compound & case & functional & remark & removal energy (at the easiest site found, with any ligands taken from the surface) [eV] \\
\hline
initially bare α-quartz SiO2(0001), closed by siloxane bridges, after adsorbing 4.9 HF per nm² & removal of one surface atom as SiF4(g), 1.44 nm² cell & r²SCAN+rVV10 & not checked against measurements; a rebuilt layer, which a real surface needn't reach; an upper bound & 7.41 \\
fluorinated rutile SnO$_{2}$ (110) facet with 4.7 × 10¹⁴ terminal F/cm² and 4.7 × 10¹⁴ bridging F/cm², after replacement of 4.7 × 10¹⁴ O/cm² by 2 F each & removal of one surface atom as SnF4(g), A = 1.29 nm² per surface cell & HSE06//r²SCAN+rVV10 & not checked against measurements; a rebuilt layer, which a real surface needn't reach; an upper bound; sensitive to the slab's thickness & 0.75 \\
initially bare Ge(100), with buckled dimers (p(2×2)), after adsorbing 12.5 F per nm² & removal of one surface atom as GeF(g), 1.28 nm² cell & rev-vdW-DF2//r²SCAN+rVV10 & not checked against measurements; a rebuilt layer, which a real surface needn't reach; an upper bound & 3.16 \\
Si(110), with one H on each top Si atom, after adsorbing 1.6 H per nm² & removal of one surface atom as SiH4(g), 1.25 nm² cell & rev-vdW-DF2//r²SCAN+rVV10 & not checked against measurements; a rebuilt layer, which a real surface needn't reach; an upper bound & 2.20 \\